Calculations on Mo substituting for Fe (Mo$_{Fe}$) in L12 Ni$_3$Fe (1/8 substitution) with r2SCAN yield a density of electronic states g(E) within roughly 0.4 eV on either side of the Fermi level of 0.669 states/eV per atom, a spin polarisation near the Fermi level of -46.04 %, a net magnetic moment of the simulation cell (spin only) of 37.31 Bohr magnetons and a max. atomic spin moment m$_s$ of 3.281 Bohr magnetons.